Calculated properties

Compound & Space group & Case & Functional & Remark & Energy of substitution [eV] \\
\hline
CuBi & - & Sb substituting for Bi (11-fold site) in a sheet, 1 in 16 & PET-OMat-S (machine-learned potential) & - & 0.05 \\
chalcopyrite BCuSe2 & I-42d & Se-site S, substituted fraction x = 1/16 & r²SCAN & - & -0.47 \\
O5SiSr3 & P4/ncc & Sr-site Re (6-fold site), substituted fraction x = 1/12 & r²SCAN & - & 7.73 \\
MgN4Zr3 & I4/mmm & N-site P (next to 2 Mg and 4 Zr), substituted fraction x = 1/20 & r²SCAN & - & 3.20 \\
KLaO6Ta2 & Fm-3m & K-site Sr, substituted fraction x = 1/4 & PET-OMat-S (machine-learned potential) & - & -0.57 \\
ordered Hf0.25Zr0.75S1.5Se0.5 & P2/m & Zr-site Lu (site 3 of 3), substituted fraction x = 1/6 & GGA-PBEsol & doubtful: it includes the strain energy of another functional's geometry & 0.20 \\
Ta5VSn2 & P-4m2 & Mo substituting for V, 1 in 4 & LDA & doubtful: it includes the strain energy of another functional's geometry & -0.27 \\
C2Mg & P42/mnm & Mg-site Bi, substituted fraction x = 1/16 & HSE & doubtful: it includes the strain energy of another functional's geometry & 5.40 \\